First-principles data

According to DFT-r2SCAN, Sc2Pd4CuSn (space group #166) has a mean atoms-in-molecules (AIM) charge on Sc of 1.65 e, a mean atoms-in-molecules (AIM) charge on Pd of -0.87 e, a mean atoms-in-molecules (AIM) charge on Cu of -0.03 e and a mean atoms-in-molecules (AIM) charge on Sn of 0.20 e. At the DFT-r2SCAN level, La3Pd4Ga4 (space group #71) shows a La 5d projected DOS at the Fermi level (states/eV per La atom) of 0.88, a La 4f projected DOS at the Fermi level (states/eV per La atom) of 0.10, a Pd 4d projected DOS at the Fermi level (states/eV per Pd atom) of 0.29, a Ga 4s projected DOS at the Fermi level (states/eV per Ga atom) of 0.037 and a Ga 4p projected DOS at the Fermi level (states/eV per Ga atom) of 0.69.